DFT results

non-crystalline GeTeSe (atomic ratio Ge:Te:Se = 33:17:50) | r2SCAN+rVV10 (remark: a learned potential made the glass) | gravimetric density: 4.508 g/cm3 | modulus of elasticity: 18.1 GPa | average atomic coordination: 2.64 | avg. bond length: 2.446 Å | per-atom formation energy: -0.138 eV/atom
a-CoTaB (atomic ratio Co:Ta:B = 61:17:22) | DFT-r2SCAN (remark: a learned potential made the glass) | gravimetric density: 10.71 g/cm3 | average atomic coordination: 11.9 | avg. bond length: 2.463 Å | per-atom formation energy: -0.0653 eV/atom
amorphous Si40As20P9Te31 | DFT-r2SCAN (remark: a learned potential made the glass) | ε(0): 12.9
non-crystalline Ta–Hf–Sr–O (14.8 at.% Ta, 10.7 at.% Hf, 8.1 at.% Sr and 66.4 at.% O) | r2SCAN+rVV10 (remark: a learned potential made the glass) | gravimetric density: 7.546 g/cm3 | modulus of elasticity: 93.3 GPa | mean number of nearest neighbours around a cation: 6.25 | avg. bond length: 2.184 Å | per-atom formation energy: -3.35 eV/atom